Simulation summary

* clean monoclinic HfO₂(001) surface, etch step SF6(g) → 2 F (each on 2 Hf) + SF4 (on 1 O), with the surface's O-Hf formed, and Hf-O parted (SF6 breaking its S-F bond), 1.06 nm² slab cell: r2SCAN+rVV10 (remark: the surface is metastable, as it has a lower form) Bader charge of the reacting Hf atom at the transition state 2.74 e, Bader charge of the reacting O atom at the transition state -1.02 e, Bader charge of the reacting S atom at the transition state 3.52 e, Bader charge of the reacting F atom at the transition state -0.72 e